Q: What does r2SCAN+rVV10 give for a free-standing 2D crystal of SrH2S2 (remark: doubtful: it includes the strain energy of another functional's geometry)?
A: The formation energy is -1.05 eV per atom.

Q: What does mBEEF give for Pd3CuAgSb (space group Pmma, No. 51) (2:2 superlattice) (remark: doubtful: it includes the strain energy of another functional's geometry)?
A: The formation energy is -0.28 eV per atom.

Q: What does DFT (PBEsol) give for WPd2Au (space group R-3m, No. 166)?
A: The formation energy is -0.04 eV per atom.

Q: What does DFT-LDA give for WB4 (space group Immm) (remark: doubtful: it includes the strain energy of another functional's geometry)?
A: The formation energy is -0.15 eV per atom.

Task: estimate the r2SCAN+rVV10 result for Ni3C (space group R-3c) (remark: doubtful: it includes the strain energy of another functional's geometry).
Answer: formation energy 0.05 eV per atom
In experiments on Ni3C (hexagonal, R-3c), the formation enthalpy is 36 kJ/mol (298 K).

Q: What does MACE-MPA-0 (machine-learned potential) give for CsRbKCu3AsP (space group R3m, No. 160) (1:1 superlattice)?
A: The formation energy is -0.25 eV per atom.

Task: estimate the r2SCAN meta-GGA result for Ag2AlGaS4 (space group P3m1, No. 156) (3:3 superlattice).
Answer: formation energy -0.68 eV per atom

Task: estimate the PET-MAD-S 1.6 (machine-learned potential) result for Pt6AlGa (space group R-3m) (2 + 2 superlattice).
Answer: formation energy -0.60 eV per atom

Task: estimate the SCAN result for Ti8CoIr (space group P4/m, No. 83) (1:1 superlattice) (remark: doubtful: it includes the strain energy of another functional's geometry).
Answer: formation energy -0.34 eV per atom

Task: estimate the HSE06 hybrid DFT result for NbAu4Ag (space group P4/mmm, No. 123) (remark: doubtful: it includes the strain energy of another functional's geometry).
Answer: formation energy -0.08 eV per atom

Task: estimate the DFT-LDA result for Hf4ZrTiN2 (space group Cmmm, No. 65) (2:2 superlattice).
Answer: formation energy -1.06 eV per atom

Q: What does PET-MAD-S 1.6 (machine-learned potential) give for MgAt2 (space group I-42d, No. 122) (remark: doubtful: it relaxed to a cell whose proportions differ from the given one's by over 8%)?
A: The formation energy is -1.06 eV per atom.

Task: estimate the PET-OMat-S (machine-learned potential) result for HfTi6In (space group P-6m2, No. 187).
Answer: formation energy -0.01 eV per atom

Task: estimate the BLYP result for HfNb2 (space group Cmcm, No. 63) (remark: doubtful: it includes the strain energy of another functional's geometry).
Answer: formation energy 0.05 eV per atom

Q: What does BEEF-vdW give for In4SeS (space group R3m, No. 160) (1:1 superlattice) (remark: doubtful: it includes the strain energy of another functional's geometry)?
A: The formation energy is -0.31 eV per atom.

Q: What does r2SCAN meta-GGA give for CsRb3Pt2Bi2Sb2 (space group Amm2) (1 + 1 superlattice)?
A: The formation energy is -0.53 eV per atom.